First-principles data

SnGaZn2Au4La2 (C222) was studied in DFT (r2SCAN), where its atomic volume equals 21.8 A^3/atom.